Computed values

[DD-r2SCANH] BaSnO₂ (Pmmn, no. 59): calculated lowest direct band-gap energy E_dir = 2.884 eV
[rev-vdW-DF2] CsLiCl₂ (P4/nmm, no. 129): calculated lowest direct band-gap energy E_dir = 5.261 eV